Computed values

* free-standing (001) nanosheet of β-Ga2O3 (C2/m) containing 6 layers of cations, indexed on a 12.2 × 3.0 × 5.8 Å cell, 2×1 cell, with 2 × (O replaced by NH) on each face per 37 Å² cell: r2SCAN+rVV10 (remark: not checked against measurements) tensile surface stress along the 6.08 Å in-plane lattice vector (compression negative) 2.11 N/m, transverse surface stress (90° to the 6.08 Å cell axis, tensile > 0) 0.39 N/m, magnitude of the surface shear stress along the 6.08 Å cell edge 0.49 N/m